Simulation summary

Compound, System, Functional, Remark, Result
dissociation step *CCHC(O)CCHC → *CCHC(C)O + *CHC on the (110) facet of Mo, -, harmonic transition-state theory on optB88-vdW//rev-vdW-DF2, the same calculation in rev-vdW-DF2 missed its lab check on barriers, "200 °C forward rate constant, log10(k/s⁻¹) 6.1; 300 °C forward rate constant, log10(k/s⁻¹) 7.3; 400 °C forward rate constant, log10(k/s⁻¹) 8.2; log₁₀(k_−1/s⁻¹), reverse step, per site with θ = 1 for each reacting adsorbate, T = 300 °C 2.0"
elementary step Ru(acac)2* + O* → Ru(CH3C(O)CHC(CH2)O)(acac)* + OH* over Ru(10-15), acac: acetylacetonate, harmonic transition-state theory on RPBE//rev-vdW-DF2, "the barrier may be too low, as DFT didn't follow the whole path", "log10(k_f/s⁻¹) at 200 °C, per site at unit coverages -4.0; log10(k_f/s⁻¹) at 300 °C, per site at unit coverages -1.2; log10(k_f/s⁻¹) at 400 °C, per site at unit coverages 0.8; log₁₀(k_−1/s⁻¹), reverse step, per site with θ = 1 for each reacting adsorbate, T = 300 °C -3.1"